First-principles data

We ran HSE06 on the point defect Mn_Hf in hafnon (hafnium orthosilicate) (charge -1, spin 2, about C2v symmetry, nucleus: Si with 4 O at 1.63 to 1.64 Å, 3.62 Å from the atom with the most spin, mean of 2 alike) and found that its net spin on the atom (in its Voronoi cell) is 0.003 electrons, its net s spin on the atom (in its PAW sphere) is 0.001 electrons, its net p spin on the atom (in its PAW sphere) is 0.001 electrons and its net d spin on the atom (in its PAW sphere) is 0.001 electrons.
When the elementary step MoOBr* → MoBr* + O* on the O-precovered (8.9 per nm²) Si-terminated Mo3Si(110) surface (slab cell with a surface area of 1.35 nm²) is calculated with rev-vdW-DF2 (remark: the layer has a lower arrangement that the search missed; the layer rearranges into a higher form than its reference, and a lower one may exist), the Mo-O distance in the transition state (breaking bond) is 2.49 Å, the magnitude of the transition state's imaginary frequency (rigid slab) is 164 cm-1, the net Bader charge on the adsorbate in the transition state is -1.15 e and the zero-point correction to the forward barrier is -0.03 eV.
When Ti on Hf's site next to interstitial N in monoclinic HfO2 in P21/c (charge 0, spin 1/2, about C1 symmetry, nucleus: Ti with 7 O at 1.94 to 2.54 Å and 1 N at 2.04 Å, part of the defect, 2.04 Å from the atom with the most spin) is calculated with DD-PBE0 on HSE06 geometries (remark: not checked against measurements; this charge is never the stable one), the quadrupole coupling eQVzz/h of ⁴⁷Ti is 39.7 MHz.
We ran ωB97M-V//r2SCAN+rVV10 on adsorbed NH2 on Si(111):F with every surface Si site bearing one F (intact molecule, surface coverage 0.87 nm^-2) (remark: not checked against measurements; an idealized termination) and found that its adsorption energy (negative if bound) is -1.86 eV.
We ran r2SCAN ΔSCF on r2SCAN+rVV10 geometries on a surface O atom (bonded to 2 Ga, and to Zn of the adsorbate; 0.1 Å below the adsorbate-free surface's top heavy atom) beside reacted ZnEt2 (split into C2H5Zn (on Ga and O) and C2H5 (on Ga)) on pristine β-Ga2O3(010) (areal coverage of 0.73 per square nanometer) (remark: its lab check passed, but had no case like this; the surface is metastable, as it has a lower form; other products may be lower) and found that its core-level O 1s binding energy (from the vacuum level of the adsorbate-free surface, calibrated to one measured line) is 536.47 eV, its core-level O 1s binding-energy shift (relative to the substrate's own line) is 0.13 eV, its initial-state part of the O 1s shift (relative to the substrate's own line) is 0.28 eV and its final-state (screening) part of the O 1s shift (relative to the substrate's own line) is -0.15 eV.
We ran G0W0@ωB97X-D3(BJ)//ωB97X-D3(BJ) on gaseous Sn(OH)2 (name: dihydroxotin) and found that its binding energy of occupied level 1 (counted from the highest, with levels of like energy grouped) is 9.9 eV.
We ran r2SCAN ΔSCF on r2SCAN+rVV10 geometries on a Ti atom (in C6H18N3Ti; bonded to 3 N, and to Ge of the surface) of the adsorbed product of the step Ge-H* + Ti(NMe2)4 → Ge-Ti(NMe2)3* + HNMe2 on hydrogen-passivated Ge(100)-2×1 surface with a single H on every dimer atom (areal coverage of 0.78 per square nanometer) (remark: not checked against measurements; the product may have lower forms; less sure for a transition metal in a compound) and found that its initial-state part of the Ti 2p3/2 shift (relative to Ti bonded to 4 N in gaseous Ti(NMe2)4) is 1.23 eV.
We ran transition-state theory with Eckart tunneling on ωB97M-V//ωB97X-D3(BJ) on the gas-phase metathesis of IrCl(CO)3 with SiH3N(CH3)2 to form Ir(N(CH3)2)(CO)3 and SiH3Cl (remark: not checked against measurements) and found that its log10 of the rate constant in cm³ molecule⁻¹ s⁻¹ (100 °C, high-pressure limit) is -22.8, its log10 of the rate constant in cm³ molecule⁻¹ s⁻¹ (200 °C, high-pressure limit) is -21.4, its log10 of the rate constant in cm³ molecule⁻¹ s⁻¹ (300 °C, high-pressure limit) is -20.5 and its log10 of the rate constant in cm³ molecule⁻¹ s⁻¹ (400 °C, high-pressure limit) is -19.8.
We ran r2SCAN-D4//ωB97X-D3(BJ) on gaseous AlCl2(iPr-amd) (name: dichloro(N,N'-diisopropylacetamidinato)aluminium) (remark: not checked against measurements) and found that its vertical ionization energy is 8.08 eV and its adiabatic ionization energy is 7.79 eV.
We ran HISS on a Si vacancy near the interface of nitrided SiO2 on Si0.75Ge0.25(110) strained to Si (8.5 Å into the Si0.75Ge0.25 from interface 1, at a site bonded to 3 Ge + 1 Si) (remark: one site in one model; shallow levels aren't counted) and found that its stable charge with the Fermi level at the VBM of Si0.75Ge0.25 is 1 e and its stable charge with the Fermi level at the CBM of Si0.75Ge0.25 is -2 e.
When the reaction Rh(hfac)(CO)2* → Rh(CF3C(O)CC(CF3)O)(CO)2* + H* on Rh(111) precovered with 10.2 Si per nm² (1.57 nm² cell, hfac: hexafluoroacetylacetonate) is calculated with optB88-vdW//rev-vdW-DF2 (remark: the same calculation in rev-vdW-DF2 missed its lab check on clean surfaces' barriers; the barrier may be too high, as the path starts above the reactants' lowest state; the surface itself rearranges; it binds differently on the clean surface), the energy of the transition state less that on the clean surface, both relative to the gas is -0.37 eV.
We ran LAK on r2SCAN geometries on a Zn atom (bonded to 4 O and 1 H; to 5 O without the defect; 1.68 Å from the defect) at an O vacancy with one H 2.5 Å away (charge -1; as H on metal; the missing O was bonded to 2 In and 2 Zn; the metals nearest to the vacant site are In at 1.6 Å, In at 1.9 Å, In at 2.5 Å, Zn at 2.5 Å and Zn at 2.8 Å) in amorphous In-Ga-Zn-O (In:Ga:Zn = 5:1:6) (remark: such values missed their lab check; a learned potential made the glass; it may ionize in a larger cell; metals trap two of the electrons, and in HSE06 such forms are almost never as stable as charge +1; includes a lasting rearrangement of the glass) and found that its quadrupole coupling C_Q of ⁶⁷Zn is 12.5 MHz.